Computed values

compound  system  method  remark  result
the gas-phase reaction TeI2 + H2O → TeI(OH) + HI  -  r2SCAN-D4//PBE0-D3(BJ)  not checked against measurements  reaction enthalpy at 298 K 91.7 kJ/mol
Al/Sc-terminated Al3Sc(111) with one outermost Al atom replaced by Ni  structural relaxation displaces nickel from the site  RPBE on rescaled rev-vdW-DF2 geometries  the same calculation in rev-vdW-DF2 missed its lab check on pure metals  substitution energy (Ni taken from ferromagnetic solid Ni, Al returned to solid Al) 0.24 eV; segregation energy (from the like site 4.9 Å deep, negative if this site is favored) 0.27 eV